Calculated properties

* zinc-blende aluminum arsenide, ruthenium substituting for aluminum (Ru_Al), charge +1, no free-carrier scattering, 1e20 defects/cm³: HSE06 (partly with r2SCAN force constants) + T-matrix and Boltzmann transport (remark: the same calculation in r2SCAN missed its lab check on dopants that give free carriers; the defect's scattering is probably a little low) relative lowering of the 300 K lattice thermal conductivity 55 %, excess thermal resistivity at 300 K 12 m K/kW
* 3C-silicon carbide [F-43m, no. 216], germanium substituting for carbon (Ge_C), neutral, 1e20 defects/cm³: r2SCAN + T-matrix and Boltzmann transport (remark: this method missed its lab check; may not be converged in the phonon mesh) relative lowering of the 300 K lattice thermal conductivity 56 %, excess thermal resistivity at 300 K 2.5 m K/kW